Computed values

| Formula | Space group | System | Method | Remark | Ideal compressive strength (first peak of the true stress) [GPa] | Engineering compressive strain at the peak stress [%] |
|---|---|---|---|---|---|---|
| gallium sesquioxide (Ga2O3) | C2/m | β-gallia-type structure, axes b < c < a, β = 104°, in compression along [001], other stresses relaxed | PBEsol | not checked against measurements; in r2SCAN an instability sets in before the peak | 103.1 | 29 |